r2SCAN predicts that hexagonal Zr4AlC2P in P-6m2 has a ΔH_f of -1.01 eV atom⁻¹.
rev-vdW-DF2 predicts that orthorhombic Sn2CP4 in Aea2 (remark: doubtful: it includes the strain energy of another functional's geometry) has a ΔH_f of 0.41 eV atom⁻¹.
PBEsol predicts that tetragonal ordered Sn0.6Si0.4 in I4_1/amd has a ΔH_f of 0.14 eV atom⁻¹.
PBEsol predicts that elpasolite Cs2LiLuCl6 has a ΔH_f of -2.18 eV atom⁻¹.
MACE-MPA-0 (machine-learned potential) gives rhombohedral LuMgPO in R-3m a ΔH_f of -2.08 eV atom⁻¹.
SCAN+rVV10 predicts that trigonal Mg3ZnSn2O8 in P-3m1 (remark: doubtful: it includes the strain energy of another functional's geometry) has a ΔH_f of -2.14 eV atom⁻¹.
r2SCAN predicts that trigonal BAl2P2As in P3m1 has a ΔH_f of -0.30 eV atom⁻¹.
HSE06 gives hexagonal Zn2C in P6_3/mmc (remark: doubtful: it includes the strain energy of another functional's geometry) a ΔH_f of 1.02 eV atom⁻¹.
PET-OMAD-S+D3(BJ) (machine-learned potential) predicts that orthorhombic Ga5BSb6 in Pmm2 has a ΔH_f of 0.05 eV atom⁻¹.
r²SCAN+rVV10 gives cubic NaAg3ZrS4 in P-43m a ΔH_f of -0.90 eV atom⁻¹.
PET-OMat-S (machine-learned potential) predicts that orthorhombic B4PAs2Sb in Pmm2 has a ΔH_f of 0.06 eV atom⁻¹.
SCAN+rVV10 predicts that orthorhombic Ca2Co4Si2GeSb in Amm2 (remark: doubtful: it includes the strain energy of another functional's geometry) has a ΔH_f of -0.47 eV atom⁻¹.